Calculated properties

RPBE//rev-vdW-DF2 run on reaction of adsorbed hfac with adsorbed HCOOH to give adsorbed Hhfac and adsorbed HCOO on Cu(111), Hhfac: hexafluoroacetylacetone (enol), hfac: hexafluoroacetylacetonate (remark: not checked against measurements) finished: ΔE_r (each adsorbed species calculated separately) = -0.54 eV
ωB97M-V//PBE0-D3(BJ) in PySCF run on the gas-phase reaction Ru2Cl4(CO)6 → Ru2Cl4(CO)5 + CO (remark: this method missed its lab check) finished: 298 K enthalpy of reaction = 35.8 kJ/mol